Task: estimate the HSE06 hybrid DFT result for LaRu2Ga2B [P4/mmm, #123].
Answer: density of states within about 0.4 eV of the Fermi level 0.245 states/eV per atom

Q: What does r2SCAN+SOC give for nitrogen substituting for boron (NB) (9-fold site) in ZrNbB2 [C2, #5] (1 in 14)?
A: The density of states within about 0.4 eV of the Fermi level is 0.316 states/eV per atom.

Q: What does r2SCAN meta-GGA give for neutral iridium on the silicon site (IrSi) in SrIr2Si2 [I4/mmm, #139] (45-atom cell)?
A: The density of states within about 0.4 eV of the Fermi level is 0.341 states/eV per atom.

Task: estimate the optB86b-vdW result for lithium substituting for gold (LiAu) (site 2 of 2) in MgAu6Ag [P-6m2, #187] (1 in 18).
Answer: density of states within about 0.4 eV of the Fermi level 0.293 states/eV per atom

Task: estimate the DFT-LDA result for V5Al2C3 [R-3m].
Answer: density of states within about 0.4 eV of the Fermi level 0.522 states/eV per atom

Q: What does MS-B86bl give for indium substituting for silicon (InSi) in Hf4SiN2 [Cmcm, #63] (1 in 4)?
A: The density of states within about 0.4 eV of the Fermi level is 0.377 states/eV per atom.

Q: What does r2SCAN meta-GGA give for neutral magnesium on the zirconium site (MgZr) (site 2 of 2) in MgZr3N [Pmmm, #47] (30-atom cell)?
A: The density of states within about 0.4 eV of the Fermi level is 0.588 states/eV per atom.

Task: estimate the rev-vdW-DF2 result for Cl substituting for Se in HfTaS2Se2 [P-3m1] (1 in 8).
Answer: density of states within about 0.4 eV of the Fermi level 0.329 states/eV per atom

Task: estimate the r2SCAN meta-GGA result for zinc substituting for gallium (ZnGa) (site 2 of 2) in SrPd2Ga [C2/m, #12] (1 in 9).
Answer: density of states within about 0.4 eV of the Fermi level 0.376 states/eV per atom

Task: estimate the SOGGA result for a neutral vanadium-site vacancy (v_{V}) (site 1 of 3) in V5W11 [P4/mmm, #123] (32-atom cell).
Answer: density of states within about 0.4 eV of the Fermi level 0.629 states/eV per atom

Task: estimate the DFT (PBEsol) result for platinum substituting for titanium (PtTi) in orthorhombic YTiO3 (1 in 8) (remark: doubtful: the moment doesn't fit the electron count, so bands are partly filled on this k-mesh).
Answer: density of states within about 0.4 eV of the Fermi level 0.398 states/eV per atom, spin polarisation near the Fermi level 44.90 %, net spin moment of the cell 4.313 μB and largest spin moment on one atom 0.569 μB

Task: estimate the r2SCAN+D3(BJ)-ATM result for rhenium substituting for palladium (RePd) in L12 PdCu3 (1 in 8).
Answer: density of states within about 0.4 eV of the Fermi level 0.464 states/eV per atom

Task: estimate the vdW-DF-C09 result for niobium substituting for titanium (NbTi) (site 4 of 4) in Ti8CN4 [P-4m2, #115] (1 in 16).
Answer: density of states within about 0.4 eV of the Fermi level 0.542 states/eV per atom

Task: estimate the MS-PBEl result for CaLa2Si2 [P4/mbm, #127].
Answer: density of states within about 0.4 eV of the Fermi level 0.463 states/eV per atom

Task: estimate the AM05 result for Y6SbP2S3 [C2/m, #12].
Answer: density of states within about 0.4 eV of the Fermi level 0.311 states/eV per atom

Task: estimate the rev-vdW-DF2 result for Ti4TaRu [C2/m, #12].
Answer: density of states within about 0.4 eV of the Fermi level 1.188 states/eV per atom

Q: What does r2SCAN+rVV10 give for a neutral indium-site vacancy (VIn) in Mg3NiIn3Ge2 [P31m, #157] (27-atom cell)?
A: The density of states within about 0.4 eV of the Fermi level is 0.318 states/eV per atom.

Q: What does HSE12s+SOC give for gold substituting for copper (AuCu) (site 4 of 4) in Mo3Cu4Al4 [Cm, #8] (1 in 12)?
A: The density of states within about 0.4 eV of the Fermi level is 0.361 states/eV per atom.

Task: estimate the r2SCAN meta-GGA result for Y2Co3Ge [P63/mmc, #194].
Answer: density of states within about 0.4 eV of the Fermi level 1.130 states/eV per atom

Q: What does r2SCAN meta-GGA give for SnGe [P63/mmc, #194]?
A: The density of states within about 0.4 eV of the Fermi level is 0.045 states/eV per atom.

Task: estimate the HSE06 hybrid DFT result for Fe4NiGa2 [R-3m, #166].
Answer: density of states within about 0.4 eV of the Fermi level 0.430 states/eV per atom, spin polarisation near the Fermi level -46.41 % and largest spin moment on one atom 2.962 μB

Task: estimate the DFT (PBEsol) result for a neutral selenium-site vacancy (VSe) in a sheet of Ta5Se2 (28-atom cell).
Answer: density of states within about 0.4 eV of the Fermi level 0.653 states/eV per atom

Task: estimate the r2SCAN meta-GGA result for lead substituting for indium (PbIn) (next to 6 Cu and 6 In) in CuIn [C2/m, #12] (1 in 15).
Answer: density of states within about 0.4 eV of the Fermi level 0.255 states/eV per atom

Q: What does DFT (PBEsol) give for a neutral carbon-site vacancy (v_{C}) (next to 3 Cr and 3 V) in Ti2V2CrC5 [R3m, #160] (40-atom cell) (remark: doubtful: the cells may differ in a second way, such as a distortion that only some of them made, so their differences needn't come from the stated change)?
A: The density of states within about 0.4 eV of the Fermi level is 0.422 states/eV per atom, the spin polarisation near the Fermi level is 7.75 % and the net spin moment of the cell is 0.752 μB.

Q: What does HSE06 hybrid DFT give for zirconium substituting for hafnium (ZrHf) (site 2 of 3) in Hf3TaAl2C2 [P3m1, #156] (1 in 12)?
A: The density of states within about 0.4 eV of the Fermi level is 0.258 states/eV per atom.

Task: estimate the WC result for cubic perovskite BaFeO3.
Answer: density of states within about 0.4 eV of the Fermi level 0.256 states/eV per atom, spin polarisation near the Fermi level -20.03 % and largest spin moment on one atom 2.919 μB

Q: What does r2SCAN meta-GGA give for Hf2FeCoNi5 [P-1, #2]?
A: The density of states within about 0.4 eV of the Fermi level is 0.767 states/eV per atom, the spin polarisation near the Fermi level is -32.72 %, the largest spin moment on one atom is 2.662 μB and the energy of mixing from Hf2FeCo6 and Hf2FeNi6 in the C2/m structure is -7.470 meV/atom.

Task: estimate the HSE06 hybrid DFT result for a neutral Al-on-Ir antisite in RuIrNi2Al4 [R-3m] (32-atom cell).
Answer: density of states within about 0.4 eV of the Fermi level 0.377 states/eV per atom

Q: What does r2SCAN meta-GGA give for a neutral ruthenium-site vacancy (VRu) (next to 4 Al and 4 Nb) in TiNb2Ru6Al3 [I4/mmm, #139] (24-atom cell)?
A: The density of states within about 0.4 eV of the Fermi level is 0.372 states/eV per atom.

Task: estimate the HSE12 result for TaNi7 [P-6m2, #187].
Answer: density of states within about 0.4 eV of the Fermi level 0.536 states/eV per atom

Q: What does r2SCAN+rVV10 give for Sn substituting for Mg in MgTi [P4/nmm] (1 in 18)?
A: The density of states within about 0.4 eV of the Fermi level is 0.659 states/eV per atom.

Q: What does optB88-vdW give for YRh7 [Fm-3m, #225]?
A: The density of states within about 0.4 eV of the Fermi level is 1.058 states/eV per atom.